DFT results

| compound | system | functional | sum of IAO charges on the outer-shell water molecules [e] |
|---|---|---|---|
| aqueous [Hf(C3H4O3)(OH)4]²⁻ | octahedral, singlet, ligand bound by 1 alcohol O and 1 carboxyl O; ligand, in any protonation state: L-lactate | ωB97M-V/SMD//B3LYP-D4 with 12 explicit outer waters | -0.73 |
| [Au(C10H13N2O8)(OH)]3− in water | linear, singlet, ligand bound by 1 carboxyl O, protonated at amine N; ligand, in any protonation state: ethylenediaminetetraacetate | ωB97M-V/SMD//B3LYP-D4 with 12 explicit outer waters | -0.83 |